Calculated properties

DFT-r2SCAN gives a Zn atom (bonded to 5 O; 3.68 Å from the defect) at interstitial H (charge +1; as a hydroxyl; nearest metals Zn at 2.5 Å, Zn at 2.5 Å, In at 2.7 Å, Ga at 3.0 Å and Ga at 3.0 Å) in a-InGaZnO4 obtained at a quenching rate of 270 K ps⁻¹ (remark: not checked against measurements; a learned potential made the glass; without the cell's charged background, about 0.2 eV higher per unit of positive charge; with the core hole its sign may differ) an initial-state contribution to the Zn 1s binding energy shift from the average over Zn atoms in the defect-free film of 0.13 eV and a Zn 1s binding energy shift in the initial-state approximation, relative to the same atom without the defect of 0.08 eV.